Computed values

When Ir2As (Fm-3m) is calculated with r2SCAN, the magnetic moment is 0.00 μ_B/atom.